Computed values

YCu3P2 (P-3m1) by revTPSS => density of states N(E) averaged over approximately EF ± 0.2 eV 0.086 states/eV per atom
Cs3RbAuI2Cl (Pm) by SevenNet-l3i5 (machine-learned potential) => ΔEf -1.39 eV per atom